When a tungsten-for-indium substitution paired with a zinc-site vacancy in ZnGaInO₄ in #10 (Ga and Zn ordered in rows, charge 0, spin 1/2, on the In site with 6 O at a mean 2.19 Å, about C1 symmetry, nucleus: W with 7 O at 1.87 to 2.60 Å, part of the defect and with the most spin) is calculated with PBEsol on HSE06 geometries (remark: transition-metal guests' couplings missed their lab check; sensitive to the k-mesh; the orbital term is left out, and may be large; the isotropic part lacks core polarization), the axial ¹⁸³W hyperfine coupling b (A∥ = a + 2b) is -28.0 MHz.
We ran harmonic transition-state theory on rev-vdW-DF2 on the reaction Rh(CH2CHCH2)(CO)2* → Rh(CH2CHCH2)(CO)* + CO* on Rh(111) precovered with 7.9 CO per nm² (1.01 nm² cell) (remark: this method missed its lab check on clean surfaces' barriers; may be too fast, as any rise to the separated fragments isn't counted) and found that its log10 of the forward rate constant in s⁻¹ (200 °C) is 9.3, its log10 of the forward rate constant in s⁻¹ (300 °C) is 9.9, its log10 of the forward rate constant in s⁻¹ (400 °C) is 10.4 and its log10 of the reaction probability per collision from the gas (300 °C, if the layer doesn't block it) is 0.0.
When the reaction CoCp(CO)2* → CoCp(CO)* + CO* on Si-terminated CoSi2(111) precovered with 8.1 H per nm² (lateral cell area: 1.49 nm²) is calculated with RPBE//rev-vdW-DF2 (remark: the layer has a lower arrangement that the search missed; it binds differently on the clean surface), the energy of the transition state less that on the clean surface, both relative to the gas is -0.13 eV.
We ran PBEsol on HSE06 geometries on Ge on Zr's site next to Si on Zr's site in monoclinic ZrO2 in P21/c (charge +1, spin 1/2, about C1 symmetry, nucleus: Zr with 7 O at 2.00 to 2.44 Å, 2.12 Å from the atom with the most spin) (remark: the isotropic part is numerically unsure by about 3 MHz; the isotropic part lacks core polarization) and found that its isotropic ⁹¹Zr hyperfine coupling a is 8.96 MHz.
We ran r2SCAN+rVV10 on the reaction O-SiMe2Cl* + H2O → O-SiMe2(OH)* + HCl (co-reactant's ligand exchange; following O-H* + SiMe2Cl2 → O-SiMe2Cl* + HCl; the grafted Si is bonded to one O of the surface) on OH-functionalized amorphous SiO₂ (4.1 groups/nm²) (lateral cell size 1.45 nm²) (remark: one patch of a glass that a learned potential made) and found that its highest occupied level of the slab (before the step, relative to vacuum) is -7.84 eV, its lowest unoccupied level of the slab (before the step, relative to vacuum) is -1.67 eV and its change in the cell's outward dipole (at the transition state, from the surface before the step) is -0.20 e Å.
We ran DFT-HSE06 on an Al vacancy near the interface of SiO₂ on polar Al₀.₂₅Ga₀.₇₅N surfaces (5.9 Å deep in Al₀.₂₅Ga₀.₇₅N, measured from interface 1 (metal-polar (0001) face of Al₀.₂₅Ga₀.₇₅N against SiO₂), 4 N neighbours) (remark: one site in one model; the defect moves or rebonds away from this site; not converged with the cell's size; an unsure charge correction; a broken-symmetry spin state; this method missed its lab check) and found that its effective correlation energy U (charge +2) is 0.11 eV.
When one adsorbed Ti atom on an Ag(110) substrate is calculated with r2SCAN+rVV10 (remark: this method missed its lab check on metal adatoms; the adatom is metastable, as it's lower once it enters or rearranges the surface), the adsorption energy from the free atom (negative if bound) is -3.221 eV.
When a suspended (001)-oriented film, 1.88 nm in thickness, of IrSi in #62 (24 atomic layers thick, Si surface and Ir subsurface layers on each side, 0.89 Å apart before relaxation) is calculated with RPBE on rescaled r2SCAN geometries (remark: this method missed its lab check on elements' work functions), the work function is 4.71 eV.
We ran PBEsol + Landauer transport on substitutional W on the Al site at the Σ5(210)[001] symmetric tilt grain boundary of CsCl-type NiAl (solute coverage 2.73 atoms/nm²) (remark: the same calculation in r2SCAN missed its lab check on pure metals' clean boundaries; may not be converged) and found that its specific resistance added to the clean boundary's is 0.434 fΩ m², its specific resistance is 1.22 fΩ m², its mean electron reflection probability is 55.4 % and its Landauer conductance per area is 0.4554 ×10¹⁵ S/m².
When the surface reaction SiH₃CH₃* → SiH₂CH₃* + H* on CsCl-type RuSi (110), Ru/Si-terminated, carrying 14.4 Si per nm² beforehand (lateral cell area: 0.97 nm²) is calculated with harmonic transition-state theory on RPBE//rev-vdW-DF2, the log10 of the reaction probability per collision from the gas (300 °C) is -13.0.
When an iron-for-gallium substitution paired with lithium at an interstitial site in β-Ga₂O₃ in #12 (charge +1, spin 5/2, on the Ga site with 6 O at a mean 2.00 Å, about C1 symmetry, nucleus: O with 2 Ga at 1.84 Å and 1 Fe at 1.95 Å, 1.95 Å from the atom with the most spin) is calculated with DD-PBE0 on HSE06 geometries, the isotropic ¹⁷O hyperfine coupling a is -15.8 MHz, the axial ¹⁷O hyperfine coupling b (A∥ = a + 2b) is -1.90 MHz, the quadrupole coupling eQVzz/h of ¹⁷O is 5.92 MHz and the net spin on the atom (in its Voronoi cell) is 0.112 electrons.
When an O atom (bonded to 3 In and 2 Zn; 2.65 Å from the defect) at an O vacancy holding one H (charge -1; as H on metal; the missing O was bonded to 1 In and 3 Zn; nearest metals In at 1.6 Å, Zn at 2.0 Å, Zn at 2.0 Å, Zn at 2.2 Å and Zn at 3.1 Å) in amorphous In-Ga-Zn oxide (In:Ga:Zn = 2:1:3) is calculated with LAK on r2SCAN geometries (remark: such values missed their lab check; a learned potential made the glass; it may ionize in a larger cell; metals trap two of the electrons, and in HSE06 such forms are almost never as stable as charge +1), the quadrupole coupling C_Q of ¹⁷O is -2.42 MHz.
We ran r2SCAN-D4/SMD//B3LYP-D4 on NH₃-mediated hydrolytic Ge–Ge scission of GeH₂(OH)-GeH₃, a cluster model for germanium, in water (3 extra explicit H2O, [etchant] = 1 M, associative pathway) (remark: this method missed its lab check) and found that its Gibbs energy of the reactant complex relative to the separated reactants (25 °C) is 17.4 kJ/mol, its Gibbs energy of the first intermediate relative to the separated reactants (adduct, 25 °C) is 47.1 kJ/mol, its Gibbs energy of the second transition state relative to the separated reactants (Ge-Ge breaks, 25 °C) is 98.5 kJ/mol, its Gibbs energy of the second intermediate relative to the separated reactants (with the bond broken and a new group on the center, 25 °C) is 81.7 kJ/mol, its Gibbs energy of the third transition state relative to the separated reactants (H transfer, 25 °C) is 92.4 kJ/mol and its Gibbs energy of the product complex relative to the separated reactants (25 °C) is 12.9 kJ/mol.
When an O atom (in C3H7AlO; bonded to C and Al) of the adsorbed product of the step O-H* + O-AlMe(OiPr)* → (O)2Al(OiPr)* + CH4 (earlier: AlMe2(OiPr) monomer binds at O-H and loses Me as CH4) on amorphous Ta₂O₅ surface with OH at an areal density of 4.7 nm⁻² (surface coverage 0.79 nm⁻²) is calculated with PBEsol ΔSCF on r2SCAN+rVV10 geometries (remark: not checked against measurements; one small patch, and a learned potential made the glass; the surface is metastable, as it has a lower form; the product may have lower forms), the core-level O 1s binding-energy shift (relative to O bonded to C and Al in gaseous AlMe2(OiPr)) is -0.76 eV.
We ran DFT-r2SCAN on a substitutional sulfur atom paired with a substitutional sulfur atom in Si (lowest formation energy configuration for each q) and found that its lowest principal value of the elastic dipole (positive if it expands the crystal) (charge +2, Fermi level at the valence band top) is -5.6 eV, its middle principal value of the elastic dipole (positive if it expands the crystal) (charge +2, Fermi level at the valence band top) is -5.6 eV and its highest principal value of the elastic dipole (positive if it expands the crystal) (charge +2, Fermi level at the valence band top) is 13.6 eV.
We ran transition-state theory on r2SCAN+rVV10 on a single molybdenum adatom at the B-type step edge, with its triangular microfacet, on magnesium (0001) (remark: this method missed its lab check on barriers; the adatom is metastable, as it's lower once it enters or rearranges the surface; functionals disagree on its spin; only a scale, as the barrier is under 3 kT) and found that its rate per path of hopping on the terrace (25 °C) is 3.3e+11 s⁻¹, its rate per path of hopping on the terrace (100 °C) is 4.1e+11 s⁻¹, its rate per path of hopping on the terrace (250 °C) is 5.3e+11 s⁻¹ and its rate per path of hopping on the terrace (400 °C) is 6.1e+11 s⁻¹.
We ran HSE06-D3(BJ) on the band of the less bonded N-H stretch of hydrogen-bonded NH2 bonded to Al (one mode per cell) at the reacting site after the step N-H* + HfCl4 → N-HfCl3* + HCl on AlN(10-10), with one NH2 on each top Al and one H on each top N (0.9 nm² cell) (remark: not checked against measurements; this method's intensities are noisy here, and weak ones by twofold or more; the product may have lower forms) and found that its infrared intensity (per cell, field normal to the surface) is 0.3 km/mol.
We ran DFT-HSE06 on a boron-for-carbon substitution paired with a sulfur-for-carbon substitution in 4H-SiC (lowest formation energy configuration for each q) (remark: not checked against measurements) and found that its relaxation volume (charge +1, Fermi level at the valence band top) is 14.2 Å³, its relaxation volume (charge +1, Fermi level at the conduction band bottom) is 14.6 Å³, its slope of the formation energy with tensile biaxial strain in the (001) plane (charge +1, Fermi level at the valence band top) is -416 meV/%, its slope of the formation energy with tensile strain under uniaxial stress along [100] (charge +1, Fermi level at the valence band top, minimum over orientations) is -165 meV/% and its slope of the formation energy with tensile strain under uniaxial stress along [100] (charge +1, Fermi level at the valence band top, maximum over orientations) is -164 meV/%.
We ran rev-vdW-DF2 on a single H impurity on a subsurface Ni site 3.4 Å deep in ferromagnetic Ni(100) (H at the vacancy edge, cost of creating the vacancy included) (remark: this method missed its lab check on pure metals) and found that its substitution energy (H taken from gaseous ½ H2, Ni returned to ferromagnetic solid Ni) is 1.38 eV and its segregation energy (from the like site 5.2 Å deep, negative if this site is favored) is 0.03 eV.
We ran BEEF-vdW on rev-vdW-DF2 geometries on an ordered monolayer of the amine C6H7N (R-NH2 → RNH2*, R = phenyl) on clean wz-ZnO(101̄0) surface (packing density 2.39 molecules/nm², 2 per supercell) (remark: this kind of calculation missed its lab check; such changes were mostly too negative) and found that its change in work function on coating (the step in the vacuum level, with no band bending) is -1.52 eV.
We ran DFT-r2SCAN on an O atom (bonded to 3 In and 1 Zn; 3.05 Å from the defect) at interstitial H (charge -1; as H on metal; nearest metals In at 1.7 Å, In at 1.8 Å, In at 2.7 Å, Zn at 3.4 Å and Zn at 3.6 Å) in amorphous In-Zn oxide (In:Zn = 5:1) (remark: not checked against measurements; a learned potential made the glass; usually not the lowest form at this charge; without the cell's charged background, about 0.2 eV higher per unit of positive charge; with the core hole its sign may differ) and found that its initial-state O 1s binding-energy shift (relative to its element's mean in the defect-free film) is -0.04 eV and its initial-state O 1s binding-energy shift (relative to the same atom without the defect) is 0.17 eV.
When the reaction CH3CH2CH3* → CH3CH2CH2* + H* on Si-terminated ZrSi2(021) (axes c < a < b) is calculated with rev-vdW-DF2 (remark: the barrier may be too low, as DFT didn't follow the whole path), the C-H distance in the transition state (breaking bond) is 1.75 Å, the magnitude of the transition state's imaginary frequency (rigid slab) is 341 cm-1, the net Bader charge on the adsorbate in the transition state is -0.77 e and the zero-point correction to the forward barrier is -0.15 eV.
We ran ωB97X-D3(BJ) on the transition state of the gas-phase ligand exchange WO2Cl2 + SiH2Cl2 → WH(O)2Cl + SiHCl3 (singlet path) and found that its W-Cl distance (breaking bond) is 2.47 Å, its W-Cl Mayer bond order (breaking bond) is 0.56, its Si-H distance (breaking bond) is 1.62 Å, its Si-H Mayer bond order (breaking bond) is 0.52, its W-H distance (forming bond) is 1.82 Å and its W-H Mayer bond order (forming bond) is 0.39.
We ran DD-r2SCAN on an aluminum-for-hafnium substitution in ordered Hf₀.₅Zr₀.₅O₂ in #7 (spin magnetic moments of 1 and 0 μB in charge states 0 and -1, respectively) (remark: the same atoms are lower as another defect; such values missed their lab check) and found that its emission width at 0 K (electron capture at charge 0) is 0.58 eV.
We ran DFT-HSE06 on a fluorine-for-oxygen substitution paired with hydrogen at an interstitial site in ferroelectric orthorhombic HfO₂ (charge -1, spin 1/2, on the O site with 3 Hf at a mean 2.10 Å, about C1 symmetry, nucleus: O with 3 Hf at 2.04 to 2.14 Å and 1 H at 2.31 Å, 2.14 Å from the atom with the most spin) (remark: this charge is never the stable one; the electron may be partly the host's own) and found that its isotropic ¹⁷O hyperfine coupling a is -15.0 MHz, its axial ¹⁷O hyperfine coupling b (A∥ = a + 2b) is -5.61 MHz, its quadrupole coupling eQVzz/h of ¹⁷O is 1.78 MHz, its field-gradient asymmetry η is 0.03, its net spin on the atom (in its Voronoi cell) is 0.070 electrons and its net s spin on the atom (in its PAW sphere) is 0.002 electrons.
When Be impurity in VN in #187 (chemical-potential range limited by precipitation of the pure elements or by vacancies forming spontaneously, without other compounds as competing phases) is calculated with optB86b-vdW on r2SCAN geometries (remark: not checked against measurements; a structure wasn't relaxed in its final electronic state), the equilibrium activation energy of diffusion as an interstitial, from its most stable site (V-rich) is 4.92 eV and the equilibrium activation energy of diffusion as an interstitial, from its most stable site (N-rich) is 6.05 eV.
When zinc-blende SiC (3C, F-43m) with 6.25% O substitution on the Si sublattice (3.0×10²¹ dopants/cm³) (periodic array of neutral dopants, at the undoped r2SCAN lattice, site symmetry mm2) is calculated with DFT-r2SCAN (remark: not checked against measurements), the mean linear lattice strain if the cell were freed is 0.120 %, the linear lattice strain per dopant density is 0.40 Å³ and the calculated change in the band gap from the dopants' lattice strain alone is 0.002 eV.
We ran RPBE//rev-vdW-DF2 on Mo((CH₃)₃CN)2(N(CH₃)₂)2* → Mo(CH₃C(CH₂)(CH₃)N)((CH₃)₃CN)(N(CH₃)₂)2* + H* on Mo(321) with 9.0 NH/nm² preadsorbed (lateral cell area: 1.67 nm²) (remark: the barrier may be far too high, as the path may not begin at the reactant's lowest pose; the search may have missed a lower arrangement of the layer; the clean surface was searched harder than the layer; it binds differently on the clean surface) and found that its energy of the transition state less that on the clean surface, both relative to the gas is 2.57 eV.
When a V_O–N complex near the o-Hf₀.₅Zr₀.₅O₂(100)/a-Al₂O₃ interface (distance from interface 1 into the amorphous Al₂O₃: 0.7 Å) is calculated with HISS (remark: one site in one model; a metastable level in HSE06; the passivant doesn't stay bonded at the defect; the same calculation in HSE06 missed its lab check), the transition level above valence band of orthorhombic Hf0.5Zr0.5O2 (+4/+3) is 2.08 eV.
We ran DFT-r2SCAN on silicon at an interstitial site in Al₇BN₈ in #8 (atomically ordered alloy) and found that its Bader charge of the Si atom (defect charge +2) is 3.00 e, its Bader charge of the Si atom (defect charge +1) is 2.99 e, its Bader charge of the Si atom (defect charge -1) is 2.95 e and its Bader charge of the Si atom (defect charge -2) is 2.94 e.
We ran DFT-r2SCAN on an O atom (bonded to 2 In and 1 Ga; to 1 In, 1 Ga and 1 Zn without the defect; 3.27 Å from the defect) at interstitial H (charge -1; as a hydroxyl; nearest metals Ga at 2.3 Å, In at 2.6 Å, In at 2.8 Å, In at 2.8 Å and Ga at 3.0 Å) in amorphous InGaZnO_x (In/Ga/Zn molar ratio 3/1/2) (remark: such values missed their lab check; a learned potential made the glass; it may ionize in a larger cell; metals trap two of the electrons, and in HSE06 such forms are almost never as stable as charge +1) and found that its quadrupole coupling C_Q of ¹⁷O is 5.32 MHz and its field-gradient asymmetry η is 0.20.
We ran DFT-HSE06 on carbon at an interstitial site in zinc-blende Ge₀.₅Si₀.₅ (modeled as ordered, net defect charge +1 e, total spin 1/2) (remark: from a small supercell, whose images affect the defect strongly) and found that its distance from C to Si (the 2 nearest Si) is 1.84 Å, its stretching force constant between C and Si (the 2 nearest Si) is 13.6 eV/Å², its distance from C to Ge (the nearest Ge) is 1.87 Å and its stretching force constant between C and Ge (the nearest Ge) is 16.7 eV/Å².